First-principles data

At the r2SCAN+rVV10 shifted to the HSE06 gap level, Li₂AgCuBr₄ (Pmn2₁) shows a refractive index at 589 nm (along a) of 1.87, a refractive index at 589 nm (along b) of 1.86 and a refractive index at 589 nm (along c) of 1.87.
According to DFT (r2SCAN), Hf₁₅SiO₃₂ (P1) has an elastic constant (C24) of -11.2 GPa, an elastic constant (C25) of -11.9 GPa, an elastic constant (C26) of -6.9 GPa, an elastic constant (C34) of -17.2 GPa, an elastic constant (C35) of -23.9 GPa and an elastic constant (C36) of -27.7 GPa.
According to DFT (r2SCAN), NbNi₄Ge₂ (P4₂/mnm) has an electrons per atom (filled shells, Nb 4d) of 4.3, a band centre from the Fermi level (filled shells, Nb 4d) of -2.48 eV, an electrons per atom (filled shells, Ni 3d) of 8.9, a band centre from the Fermi level (filled shells, Ni 3d) of -2.11 eV, an electrons per atom (filled shells, Ge 4s) of 1.4 and a band centre from the Fermi level (filled shells, Ge 4s) of -9.99 eV.
At the r2SCAN+rVV10 level, Y₅GaTe₅ (C2/m) shows a volume of 31 Å³/atom.
According to DFT (r2SCAN), Ba₂AgIn₂ (C2/m) has an electrons per atom (filled shells, Ba 5p) of 6.0, a band centre from the Fermi level (filled shells, Ba 5p) of -14.21 eV, an electrons per atom (filled shells, Ag 4d) of 9.8, a band centre from the Fermi level (filled shells, Ag 4d) of -4.95 eV, an electrons per atom (filled shells, In 5s) of 1.4 and a band centre from the Fermi level (filled shells, In 5s) of -5.29 eV.
According to DFT (r2SCAN), Ta₅Ru₆Al (Immm) has a mean interband ε2 from 800 to 2500 nm of 35.
At the r2SCAN+rVV10 level, SnICl (Pnma) shows an elastic constant (C11) of 25.9 GPa, an elastic constant (C12) of 10.2 GPa, an elastic constant (C13) of 5.0 GPa, an elastic constant (C22) of 40.6 GPa, an elastic constant (C23) of 16.3 GPa and an elastic constant (C33) of 25.3 GPa.
According to r2SCAN+rVV10, BiMnSn₂Te₅ (P2₁) has an energy above hull of 88 meV/atom, a cohesive energy of 3.08 eV/atom, a density of 6.63 g/cm³ and a formation energy with spin-orbit coupling of -0.221 eV/atom.
At the DFT (r2SCAN) level, CmIO5 (C2/c) shows an electrons per atom (filled shells, O 2p) of 4.9 and a band centre from the valence band top (filled shells, O 2p) of -2.88 eV.
According to DFT (r2SCAN), IrCu4Zn (Cmmm) has an electrons per atom (filled shells, Ir 5d) of 8.5, a band centre from the Fermi level (filled shells, Ir 5d) of -2.52 eV, an electrons per atom (filled shells, Cu 3d) of 9.8, a band centre from the Fermi level (filled shells, Cu 3d) of -2.93 eV, an electrons per atom (filled shells, Zn 3d) of 10 and a band centre from the Fermi level (filled shells, Zn 3d) of -7.44 eV.
According to DFT (r2SCAN), Cu4Zn5Si (C2/m) has a mean Bader charge (Cu) of -0.20 e, a mean Bader charge (Zn) of 0.16 e and a mean Bader charge (Si) of 0.02 e.
At the DFT (r2SCAN) level, Fe₂Pd₅Zn (Pbam) shows a field gradient Vzz (Fe) of 5.07 ×10²¹ V/m², a field gradient's asymmetry (Fe) of 0.46, a field gradient Vzz (Zn) of 2.39 ×10²¹ V/m², a field gradient's asymmetry (Zn) of 0.43, a quadrupole coupling size (Zn) of 7.05 MHz and a highest NQR line (Zn) of 2.05 MHz.
According to r2SCAN+rVV10, Ba₂AlGeP (P2₁/m) has a shear modulus of 16.6 GPa, a Young's modulus of 42.7 GPa, a Poisson ratio of 0.28, a density of 4.16 g/cm³, a hydrostatic bulk modulus of 31.8 GPa and a universal anisotropy index of 1.2.
According to r2SCAN+rVV10, AgBiO₂ (P2₁/m) has a bulk over shear modulus of 3.15, a longitudinal sound speed of 3.01 km/s, a transverse sound speed of 1.42 km/s, a mean sound speed of 1.60 km/s, a Debye temperature of 184 K and a minimum lattice thermal conductivity of 0.49 W/(m K).
At the DFT (r2SCAN) level, Y₄AgZn₃ (P4/mmm) shows a nearest neighbours (Y–Zn) of 3.08 Å and a nearest neighbours (Y–Ag) of 3.14 Å.
At the DFT (r2SCAN) level, Zr₂Ni₂₁B₆ (Fm3̄m) shows a states at the Fermi level of 0.66 per eV per atom.
According to DFT (r2SCAN), Fe₄Co₃ (C2/m) has a resistivity times mean free path along worst axis of 9.98 ×10⁻¹⁶ Ω m² and a spin polarisation of current of 71 %.
According to DFT (r2SCAN), Ca₂CuAu (Amm2) has a permittivity at 633 nm (ε1) of -4.6 and a permittivity at 633 nm (ε2) of 11.
At the DFT (r2SCAN) level, Mg₂CoSn (P6₃/mmc) shows a net moment of 0.0 μB/atom.
At the r2SCAN+rVV10 level, C₄H₈Br₄O₂Sn (Pbcn) shows a nearest neighbours (H–C) of 1.09 Å, a nearest neighbours (C–O) of 1.45 Å, a nearest neighbours (Sn–O) of 2.31 Å and a nearest neighbours (Sn–Br) of 2.53 Å.
According to DFT (r2SCAN), Hf₂Fe (Fd3̄m) has a net moment of 0.0 μB/atom.
According to r2SCAN shifted to the HSE06 gap, MgPa2S5 (Pbam) has a refractive index at 589 nm (along a) of 3.47, a refractive index at 589 nm (along b) of 3.51 and a refractive index at 589 nm (along c) of 2.92.
According to DFT (r2SCAN), LaTeO₄F (C2/m) has an elastic constant (C46) of 2.3 GPa.
According to r2SCAN+U, CaMn3(CO3)4 (R32) has a net moment of 0.0 μB/atom.
At the r2SCAN+rVV10 level, BiGaV2S6 (P21/m) shows a volume of 20 Å³/atom.
According to DFT (r2SCAN), CsBiMgF₆ (Imma) has an energy above hull of 38 meV/atom, a cohesive energy of 4.19 eV/atom, a density of 4.84 g/cm³ and a formation energy with spin-orbit coupling of -3.020 eV/atom.
According to DFT (r2SCAN), CoPd5Cu6 (Immm) has an electrons per atom (filled shells, Co 3d) of 7.7, a band centre from the Fermi level (filled shells, Co 3d) of -2.21 eV, an electrons per atom (filled shells, Pd 4d) of 9.5, a band centre from the Fermi level (filled shells, Pd 4d) of -2.67 eV, an electrons per atom (filled shells, Cu 3d) of 9.8 and a band centre from the Fermi level (filled shells, Cu 3d) of -2.25 eV.
At the DFT (r2SCAN) level, Sc₃AuGa₅ (P6̄2m) shows a states at Fermi level with spin-orbit coupling of 0.33 per eV per atom.
According to r2SCAN+U, V₄O₃F₉ (P1) has an effective density of valence states at 300 K of 4.8e+20 per cm³, a distance to the next valence band of its spin of 0.03 eV and a distance to the valence top of the other spin of 2.47 eV.
At the DFT (r2SCAN) level, LaHgSi (Cmcm) shows a nearest neighbours (Si–Si) of 2.39 Å, a nearest neighbours (Hg–Si) of 2.96 Å and a nearest neighbours (La–Si) of 3.15 Å.
At the DFT (r2SCAN) level, Hf₂NbIn (P4/mmm) shows a reflectance (450 nm) of 51 %, a reflectance (550 nm) of 45 %, a reflectance (633 nm) of 48 % and a reflectance (650 nm) of 47 %.
According to r2SCAN+rVV10, Cs2Bi2ZnSe5 (Pnma) has an energy of formation of -0.9 eV/atom.